Compound, Space group, Theory, Result
Sc2O2Se, P-3m1, rVV10, minimum optical phonon frequency ω_min at the Γ point (imaginary modes negative) 139.6 cm-1
SrRh2Ge2, I4/mmm, PBEsol+DMFT, maximum dynamically screened moment of a d shell in the paramagnetic state 0.000 Bohr magnetons; largest instantaneous d-electron local moment 1.164 Bohr magnetons; quasi-particle mass in units of the bare band mass 1.050